DFT results

## MnPdNiAl in P4mm, tetragonal, (110) surface, slab thickness = 4.2 Å
DFT-PBE results
density of states within about 0.2 eV of the Fermi level: 0.555 states/eV per atom
spin polarisation near the Fermi level: -19.95 %
largest spin moment on one atom: 3.745 μB